When Cu2InAlO4 [P-3m1] is calculated with PBEsol, the lattice constant a is 3.069 Å and the lattice parameter c is 11.54 Å.
When the Cd_Ga defect in Al3GaAs2SbP [Pm] (1 in 4) is calculated with PBEsol, the lattice constant a is 7.103 Å, the b lattice parameter is 3.990 Å, the lattice parameter c is 7.134 Å, the average nearest-neighbor distance at the 4-coordinate dopant site is 2.631 Å and the change in cell volume per atom is 0.696 %.
We ran PBE on InGaZnO4 (indium gallium zinc oxide) [R3m] and found that its lattice constant a is 3.356 Å, its lattice parameter c is 26.11 Å, its D_calc is 6.140 g/cm³, its mean NN distance is 2.009 Å and its minimum distance between any two atoms is 1.938 Å. Measurements on InGaZnO4 (R-3m) find a density of 6.1 g/cm³ (single crystal, epitaxial film, X-ray reflectivity).
When WReS4 [Pm] is calculated with PBE+D3(BJ), the lattice constant a is 5.450 Å, the b lattice parameter is 3.124 Å, the lattice parameter c is 6.290 Å, the D_calc is 8.066 g/cm³, the mean NN distance is 2.390 Å and the angle β between the conventional lattice vectors a and c is 106.7 degrees.